Simulation summary

1. the reaction CCHCCHCHCC* → CCHCHCCHC* + C* on Ru(0001): r2SCAN+rVV10//rev-vdW-DF2 (remark: the same calculation in rev-vdW-DF2 missed its lab check) Ea from the adsorbed reactant 1.15 eV
2. bond-breaking step H2O* → OH* + H* on oxygen-precovered molybdenum (110), 15.2 O nm⁻², 1.12 nm² cell: rev-vdW-DF2 (remark: this method missed its lab check on clean surfaces' barriers; the surface itself rearranges; the barrier may be too high, as the path starts above the reactants' lowest state; the layer rearranges into a higher form than its reference, and a lower one may exist) Ea from the adsorbed reactant 4.06 eV, Ea,rev (from separately adsorbed products) 3.14 eV